When O_i× in ZnMnAsO (space group P4/nmm, No. 129) (32-atom cell, from the pure elements) is calculated with r2SCAN+rVV10 (remark: doubtful: it includes the strain energy of another functional's geometry), the E_f is -0.3 eV.
We ran r²SCAN on a neutral Cu vacancy in Cs4AuCuAs2 (space group C2/m) (32-atom cell, from the pure elements) and found that its E_f is 0.9 eV.
We ran HSE06 on a neutral Sn interstitial in Mg14NiSn (space group Amm2) (32-atom cell, from the pure elements) (remark: doubtful: it includes the strain energy of another functional's geometry) and found that its E_f is -0.1 eV.
We ran r²SCAN on Vac_P× (site 4 of 6) in Ga4P3As (space group Pm, No. 6) (32-atom cell, from the pure elements) and found that its E_f is 3.6 eV.
We ran HSE06 on Vac_Sc× (site 1 of 4) in Y3Sc4AlN8 (space group P2, No. 3) (32-atom cell, from the pure elements) (remark: doubtful: it includes the strain energy of another functional's geometry) and found that its E_f is 11.0 eV.
We ran r²SCAN on Vac_Ca× in Ca2LaAgF8 (space group I4/mmm, No. 139) (24-atom cell, from the pure elements) and found that its E_f is 10.7 eV.
When Vac_Sn× (8-fold site) in Hf5Sn4 (space group P63/mcm, No. 193) (36-atom cell, Hf-rich) is calculated with GGA-PBEsol, the E_f is -0.1 eV.
When Vac_As× (site 4 of 5) in Al7P2As5 (space group Cm, No. 8) (42-atom cell, from the pure elements) is calculated with optPBE-vdW (remark: doubtful: it includes the strain energy of another functional's geometry), the E_f is 3.7 eV.
We ran GGA-PBEsol on Al_Nb× (site 1 of 2) in Al4Nb3C6 (space group R-3m, No. 166) (52-atom cell, from the pure elements) and found that its E_f is 2.3 eV.
We ran r²SCAN on Hf_Mg× (site 1 of 3) in Mg5HfAu6 (space group P-1, No. 2) (24-atom cell, from the pure elements) and found that its E_f is 0.5 eV.
We ran r2SCAN+SOC on Zn_i× in Zn5Se4Te (space group Imm2, No. 44) (30-atom cell, from the pure elements) (remark: doubtful: it includes the strain energy of another functional's geometry) and found that its E_f is 2.8 eV.
When Sb_Ir× (site 3 of 3) in Sr2Ir4SnSb3 (space group P-4m2, No. 115) (30-atom cell, from the pure elements) is calculated with GGA-PBEsol, the E_f is 1.5 eV.